Calculated properties

When HgPbSTe (R3m) is calculated with r2SCAN (remark: doubtful: the gap is so narrow that the bands may be inverted), the mean electron mass is 0.18 m_e.